Calculated properties

HSE06 + one-dimensional multiphonon theory run on baddeleyite-type hafnia, substitutional Na on the Hf site, total spin moment of 1 μB in the 0 charge state and 0 μB in the -1 charge state, with a metastable structure in the 0 charge state (remark: the host also self-traps holes; from an extrapolated curve; near or past the s-wave limit, so it only shows fast capture; such values missed their lab check badly, and real capture can be far faster) finished: hole-capture cross section of the -1 charge state at room temperature, direct multiphonon process = 4.3e-13 cm², hole-capture cross section of the -1 charge state at 150 K, direct multiphonon process = 9.3e-13 cm², hole-capture cross section of the -1 charge state at 450 K, direct multiphonon process = 2.6e-13 cm², direct multiphonon rate coefficient for hole capture at room temperature into the defect with initial charge q = -1 = 2.8e-06 cm³/s, Ea of the hole-capture cross-section σp(T) around 300 K (initial charge state q = -1) = -0.03 eV
HISS + one-dimensional multiphonon theory with HSE06 coupling run on 4H-silicon carbide, C vacancy, C site with quasi-cubic stacking, spin magnetic moments of 1 μB in the +1 charge state and 0 μB in the 0 charge state, with the 0 state in a metastable atomic configuration (remark: a lower electronic state was found; from an extrapolated curve; other routes probably dominate; such values missed their lab check badly, and real capture can be far faster) finished: direct multiphonon-emission cross section for conduction-band electron capture at room temperature, q = +1 = 2.5e-18 cm²